First-principles data

compound & symmetry & system & theory & result \\
\hline
HgGeSe & P3m1, trigonal & Ga substitutional on Hg, 11.1% Ga & GGA-PBEsol & lattice constant a 3.864 Å; lattice constant c 5.368 Å; mean distance from the doped site to its 6 nearest neighbours 2.947 Å; change in volume per atom -0.694 % \\
Al₈Ge & I4/mmm, tetragonal & - & r²SCAN & lattice constant a 8.604 Å; lattice constant c 3.909 Å \\
RaCoN3 & C2/m & (010) surface, 6.7 Å film & GGA-PBEsol & surface energy 0.4 J/m2 \\
Ta₃Mo & - & (001)-oriented slab, about 11 Å thick ({332} on the underlying cubic axes) & GGA-PBEsol & work function 4.0 eV \\
RbPt₂Se₃ & R3̄m, rhombohedral & - & r²SCAN & energy of formation -0.8 eV/atom \\
ScTa2Ga4 & I4/mmm & (101) surface, 8.4 Å film & GGA-PBEsol & density of states within about 0.2 eV of the Fermi level 0.710 states/eV per atom \\
AuCu₃ & I4/mmm, tetragonal & Li substitutional on Cu (site 1 of 2), 1 in 24 & PET-MAD-S 1.6 (machine-learned potential) & substitution energy -0.7 eV \\
IrZn2Ge & - & (0001) film, about 8 Å thick (on the ordered crystal's own axes), with Cu for the outermost Zn & TASK & calculated band gap 0.0 eV \\
BaSrTi2O6 & Imm2 & - & GGA-PBEsol & volume 12 Å³/atom \\
Mg4CdTe5 & R3m & - & HLE16 & calculated band gap 2.5 eV \\
BaIrGe & P2₁3, cubic & - & PET-MAD-S 1.6 (machine-learned potential) & bulk modulus 79 GPa \\
YZrGe & - & (100) film, about 8 Å thick (on the ordered crystal's own axes), with Dy for the outermost Y & GGA-PBEsol & net moment 0.8 μB/atom \\
Sr₄Mg₃Al & P4/mmm, tetragonal & neutral Mg vacancy defect (14-fold site), 32-atom cell & HSE12 & density of states within about 0.4 eV of the Fermi level 0.623 states/eV per atom \\
RbIrPoO₆ & P312, trigonal & neutral interstitial Li atom, 27-atom cell, from the pure elements & GGA-PBEsol & defect formation energy -1.9 eV \\
Tl₅Se₂I & I4/mcm, tetragonal & neutral Tl vacancy defect (6-fold site), 32-atom cell & GGA-PBEsol & calculated widest gap near the Fermi level 0.551 eV; calculated gap between filled and empty levels 0.000 eV \\
Mg3MoN3 & Cmcm & - & HSE & calculated band gap 0.0 eV \\